DFT results

According to PBEsol+DMFT, Mn (P63/mmc) has a maximum PM-phase persistent d-shell moment of 0.416 μB, a largest instantaneous d-electron local moment of 2.061 μB and an effective mass enhancement of 1.534.